| compound | space group | system | method | remark | result | experiment |
|---|---|---|---|---|---|---|
| CH₂C(O)O adsorbate on Ni(111) | - | - | rev-vdW-DF2 | - | minimum bond length from adsorbed-species carbon to surface nickel 2.05 Å; minimum bond length from adsorbed-species oxygen to surface nickel 1.95 Å; r_max(C–H), adsorbate-internal bonds 1.10 Å; d_C–C of the adsorbed species 1.45 Å; r_max(C–O), adsorbate-internal bonds 1.36 Å | - |
| β-Si₃N₄(0001) with 6.0 × 10¹⁴ NH₂/cm² and 6.0 × 10¹⁴ NH/cm² | - | etch step (*N)ZrF3 + H2O(g) → *NH + ZrF3(OH)(g) (H2O breaking the last Zr-N back bond; once the site has reacted with 2 HF; Zr in place of the reacting Si atom; the site also has a dative bond to *NH2), lateral cell size: 1.50 nm² | HSE06-D3(BJ)//r2SCAN+rVV10 with a ωB97M-V cluster correction | not checked against measurements | energy of adsorption before reaction (negative = favourable) -0.51 eV; reaction energy from separated reactants to separated products 1.00 eV; reaction energy from separated reactants to adsorbed products -0.90 eV; desorption energy of the gas-phase product 1.90 eV | - |
| Pt3Ga | I4/mcm | - | r2SCAN | the lattice has imaginary phonons at 295 K in one or more functionals | cell length a 5.496 Å; cell length c 7.933 Å | a = 5.492, c = 7.81 Å (γ1', SiU3 type) |
| Ga₂O₃ (amorphous) | - | Ga atom (bonded to 5 O; 2.79 Å from the defect) at interstitial H (charge +1; as a hydroxyl; nearest metals Ga at 2.5 Å, Ga at 2.7 Å, Ga at 2.8 Å, Ga at 2.8 Å and Ga at 2.8 Å) | LAK on r2SCAN geometries | such values missed their lab check; a learned potential made the glass | ⁷¹Ga quadrupole coupling C_Q (eQV_zz/h) -15.5 MHz | - |
| AlIr | No. 221 | N in an interstitial position (Nᵢ), minimum-energy configuration, N uptake from N₂ gas | RPBE on rescaled r2SCAN geometries | not checked against measurements; the real crystal is probably full of vacancies, unlike this ideal one | E_sol (no ZPE) 3.34 eV; solution energy E_sol with r²SCAN ZPE 3.39 eV | - |
| a-SiN:H with 20 at.% H (Si₄₄N₆₂H₂₆ model) | - | one H2 molecule, most stable location in one simulation box, center-to-nearest-atom distance in undisturbed glass: 2.26 Å, shortest H···H contact: 2.25 Å | r2SCAN+rVV10 | not checked against measurements; the glass is a bond-switching model | ΔE_sol (free gas → dissolved state, negative if exothermic) -0.16 eV; ZPE correction to the solution energy 0.06 eV | - |
| bixbyite indium oxide | - | N–H complex (N(O)–Hᵢ), charge +1, spin 1/2, about C1 symmetry, nucleus: H with 1 O at 0.98 Å, part of the defect, 3.83 Å from the atom with the most spin | HSE06 | this charge is never the stable one | A_iso(¹H) -0.52 MHz; axial component b of the ¹H hyperfine tensor (with A∥ = a + 2b) 1.11 MHz; ∫(ρ↑ − ρ↓) dV over the atom's Voronoi cell 0.000 electrons | - |
| amorphous In-Zn-O with In:Zn = 1:3 | - | In atom (bonded to 5 O; 3.95 Å from the defect) at interstitial H (charge -1; as H on metal; nearest metals Zn at 1.7 Å, Zn at 1.8 Å, In at 2.7 Å, Zn at 2.7 Å and Zn at 2.9 Å) | HSE06 on r2SCAN geometries | such values missed their lab check, which had only other elements; a learned potential made the glass; usually not the lowest form at this charge | ¹¹⁵In NQCC (C_Q) -186 MHz | - |
| H₂O adsorbed on the clean Co(0001) surface | - | undissociated, 1.19 molecules/nm² | rev-vdW-DF2 | - | min. d(O–Co), adsorbate O to surface Co 2.19 Å | - |
| clean Pt(111) surface | - | one impact of a neutral 14.3 eV Xe atom, incident axis tilted 45° from the surface normal, two top-layer Pt atoms 1.34 and 1.03 Å off axis, slab T = 0 K, at the time step of largest force on the projectile | r2SCAN molecular dynamics | one trajectory, not a mean | force on the bombarding species 18.8 eV/Å; d(projectile–nearest Pt) 2.05 Å; projectile depth coordinate measured from the host's highest atom (positive into the solid) -1.55 Å; projectile KE 6.55 eV | - |
| amorphous HfO2 with 6.7 OH per nm² | - | reaction O-H* + Hf(OtBu)4 → O-Hf(OtBu)3* + tBuOH (Hf(OtBu)4 = tetrakis(tert-butoxo)hafnium), 2.39 nm² cell, gas at 10 Pa | transition-state theory on optB88-vdW//r2SCAN+rVV10 | r2SCAN+rVV10 missed its lab check on sticking probabilities; includes a surface proton's move; one patch of a glass that a learned potential made | common logarithm of the rate coefficient for the reverse process (per second) at 250 °C 11.3 | - |
| amorphous phase of SiO₂ | - | reaction Si-O + CH3OH → Si-OCH3 + H-O of one molecule with one Si-O bond, no molecule present yet, one scissile bond of 1.63 Å chosen for a low-energy TS, Si to be attacked linked to 4 O, leaving-group O linked to 2 Si at 125° to that bond | r2SCAN+rVV10 | a learned potential made the glass | Bader effective charge of the Si being attacked 3.25 e; QTAIM charge of the leaving O atom -1.62 e | - |
| gas-phase reaction Ti(NiPr2)(OMe)3 → Ti(NHiPr)(OMe)3 + propene | - | - | transition-state theory on ωB97M-V//PBE0-D3(BJ) | not checked against measurements | log10 of the HPL rate constant k∞ in s⁻¹ at 200 °C -18.7; log10 of the HPL rate constant k∞ in s⁻¹ at 300 °C -13.1; log10 of the HPL rate constant k∞ in s⁻¹ at 400 °C -9.2 | - |
| N-decorated bcc Mo Σ11(113)[11̄0] symmetric tilt GB | - | segregant areal density 1.01 nm^-2 | PBEsol | the same calculation in r2SCAN missed its lab check | ΔE_seg of the lowest-energy segregation site vs. the most stable bulk Mo site (negative = favourable) -2.49 eV | - |
| amorphous InGaZnO4 | - | O atom (bonded to 1 In and 3 Zn; to 1 Ga and 2 Zn without the defect; 2.50 Å from the defect) at interstitial H (charge -1; as H on metal; nearest metals Ga at 1.6 Å, Zn at 1.8 Å, Zn at 2.9 Å, Ga at 3.1 Å and Zn at 3.5 Å) | HSE06 on r2SCAN geometries | such values missed their lab check; a learned potential made the glass; usually not the lowest form at this charge; includes a lasting rearrangement of the glass; the sign means little, as η is near 1 | C_Q (e²qQ/h) of ¹⁷O -2.92 MHz | - |
| B impurity at the Sigma 11 (113) symmetric tilt boundary about [11̄0] in fcc Cu | - | 1 solute atom per 0.85 nm² | r2SCAN | this method missed its lab check | segregation energy at the most stable site, relative to an interstitial site in bulk Cu (negative = favorable segregation) -1.19 eV | - |